CuSb3Ta2 (space group P-4m2); SOGGA; c33 276.7 GPa; c44 91.41 GPa; ν_VRH 0.257; polycrystalline longitudinal elastic wave velocity v_l 4.774 km/s; transverse acoustic velocity v_T in polycrystalline form 2.729 km/s; Debye temperature from elastic constants 338.0 K
Sb4Se2S3 (space group C2/c); PET-OMAD-S+D3(BJ) (machine-learned potential); volume 26.6 Å³/atom
SeTe2 (space group P6_3mc), uniaxial strain ε = +3% along [0001]; r2SCAN+D3(BJ); strain energy 1.992 meV per atom; tension-positive uniaxial stress 0.710 GPa
C4H12Al2B12Cl12 (space group P2_1/c), at 1 GPa; DD-r2SCANH; calculated smallest valence-to-conduction band gap at the same k-point 5.953 eV
LiCdInSe3 (space group Cm); r²SCAN; E_form -0.95 eV per atom
CdCuO2 (space group I-42d); HSE; maximum site-projected spin moment 0.628 Bohr magnetons
Al3CuNi2 (space group P3m1); EAM (force field) (remark: doubtful: it relaxed to a cell whose proportions differ from the given one's by over 8%); c44 28.70 GPa; ν_VRH 0.329; polycrystalline longitudinal elastic wave velocity v_l 4.711 km/s; transverse acoustic velocity v_T in polycrystalline form 2.379 km/s; Debye temperature from elastic constants 329.3 K
CsHTe (space group P21/m); SCAN; hole conductivity effective mass (directional harmonic mean) 0.860 m_e